Computed values

Ir(Me-amd)(CO)2 adsorbed on Ir(111) precovered with 5.6 NH per nm², 1.61 nm² cell, Me-amd: N,N'-dimethylacetamidinate by rev-vdW-DF2 (remark: the layer has a lower arrangement that the search missed; the search may have missed a lower arrangement of the layer) → net charge of the adsorbed species by Bader analysis -0.46 e, ΔWF on adsorption 0.04 eV, highest harmonic vibrational frequency of the adsorbate 3042 cm-1
CO adsorbed on Mo(110) precovered with 8.9 Cl per nm², 1.12 nm² cell by rev-vdW-DF2 → net charge of the adsorbed species by Bader analysis -0.77 e, ΔWF on adsorption 0.23 eV, highest harmonic vibrational frequency of the adsorbate 1606 cm-1